[non-SCC DFTB (tight binding)] beta-quartz SiO2, -2.4% biaxial strain parallel to (0001): strain-induced change in total energy = 6.435 meV/atom, mean in-plane stress (negative in compression) = -3.285 GPa
[DFT-PBE] Ga1 Ti1 (P4/mmm), using the MnGa cell parameters: density of states within about 0.2 eV of the Fermi energy = 0.636 states/eV per atom, average vF = 4.549 10⁵ m/s
[CHGNet 0.3.0 (machine-learned potential)] Fe1 Ga1 O3 (R32) (remark: not the ground state): volume per atom = 10.3 Å³ per atom
[DFT-PBEsol] Mo1 Sn1 Te4, two-dimensional (2D) nanosheet: E_vac − EF = 4.88 eV
[PBE+D3(BJ)] Mo4 S1 Se7 (Cm), at 3 gigapascals: computed band gap = 0.53 eV
[DFT-PBE] Ag2 Cu1 Sn1 (Pmm2): density of states within about 0.2 eV of the Fermi energy = 0.274 states/eV per atom
[DFT-PBE] Al1 Hg1 In1 Se2 Te2 (C2): average of the 3 shortest interatomic distances from the Te site = 2.777 angstrom
[PBE+D4] Al3 N2 P1 (Amm2) (remark: doubtful: it relaxed to a cell whose proportions differ from the given one's by over 8%): computed band gap = 0.71 eV
[PET-MAD-S 1.6 (machine-learned potential)] In2 Li2 S3 Se1 (C2): shear modulus (VRH average) = 17.40 GPa, Young's modulus E in the Hill approximation = 45.42 GPa, Poisson's ratio (Voigt–Reuss–Hill average) = 0.305, aggregate compressional wave velocity VP = 4.109 km s⁻¹, aggregate shear-wave velocity VS = 2.175 km s⁻¹, Debye characteristic temperature from elastic data = 252.2 K
[WC] In3GaP2As2 (Cm), -0.8% biaxial strain in the (010) plane: volume per atom = 25.5 Å³ per atom
[vdW-DF-cx] CrPtS4 (P2/m): net magnetization = 0.40 Bohr magnetons per atom
[DFT-r2SCAN] As1 Ga3 N2 (P3m1), ε_biax = +1% in the (0001) plane, all other strains zero: computed band gap = 0.00 eV
[DFT-r2SCAN] Mo1 Te2, two-dimensional (2D) nanosheet: ionization potential (IP) = 5.05 eV
[DFT-PBEsol] TiNbMoSi6 (P2), +2.4% biaxial strain in the (001) plane: maximum first-shell bond length around niobium = 2.788 angstrom, strain along the (001) plane normal = -0.926 %
[DFT-PBEsol] CaCdSnH2 (P3m1): volume per atom = 17.2 Å³ per atom
[DFT-PBE] MgCdTe2 (P-4m2): minimum optical phonon frequency ω_min at the Γ point (imaginary modes negative) = 44.52 1/cm, relative permittivity εr (electronic contribution, averaged over directions) = 6.875
[PET-OMat-S (machine-learned potential)] Hf3Ru3BiAsP (P-6), at 5 GPa: volume per atom = 16.8 Å³ per atom
[TPSS] Mo1 Nb3 S8 (P-6m2) (remark: doubtful: it includes the strain energy of another functional's geometry): formation enthalpy = -0.99 eV atom⁻¹
[DFT-PBEsol] Ge9 Si1 (Imm2), -1.5% biaxial strain parallel to (100) (remark: doubtful: the gap is so narrow that the bands may be crossed or inverted): computed band gap = 0.07 eV
[MS2] zinc-blende TiC: computed band gap = 0.61 eV
[MACE-MPA-0 (machine-learned potential)] Fe1 In2 O6 Ru1 (R3): shear modulus (VRH average) = 47.21 GPa, Young's modulus E in the Hill approximation = 127.6 GPa, C11 = 229.5 GPa, C12 = 134.8 GPa, C13 = 105.8 GPa, C33 = 165.4 GPa
[DFT-PBE] Co1 Ga5 Y1 (P4/mmm), at 3 gigapascals (remark: without LO-TO splitting): maximum zone-center phonon frequency (no LO-TO splitting) = 261 1/cm
[DFT-PBE] B1 HfC, -1% biaxial strain parallel to (001): minimum optical phonon frequency ω_min at the Γ point (imaginary modes negative) = 412.0 1/cm
[DFT-PBEsol] SrPbSn2O6 (P4/mmm): formation enthalpy = -1.85 eV atom⁻¹
[DFT-PBEsol] Hf1 O8 Ti1 V2 (P2): density of states within about 0.4 eV of the Fermi energy = 0.385 states/eV per atom, spin polarisation in the vicinity of the Fermi level = 93.67 %, maximum local spin moment = 1.047 μ_B
[DFT-PBE] Mo1 P4 Ta1 V2 (P-6m2), -3% biaxial strain parallel to (0001): volume per atom = 13.8 Å³ per atom
[DFT (LDA)] Ba2 O6 Sn1 Zr1 (Fm-3m): volume per atom = 13.9 Å³ per atom
[DFT-PBE] In2 S4 Zn1, two-dimensional (2D) nanosheet, biaxial strain ε∥ = -1.2% (remark: doubtful): E_vac − EF = 4.28 eV
[vdW-DF] Cl1 Li4 N1 (P-6m2) (remark: doubtful: it includes the strain energy of another functional's geometry): formation enthalpy = -0.80 eV atom⁻¹
[AM05] Cl1 Ge2 Sc3 (P-3m1): density of states within about 0.2 eV of the Fermi energy = 0.310 states/eV per atom
[DFT (LDA)] MnFe2Co (C2/m): computed band gap = 0.00 eV
[DFT-PBE] O5 Si1 W1 (I4mm): computed smallest valence-to-conduction band gap at the same k-point = 1.619 eV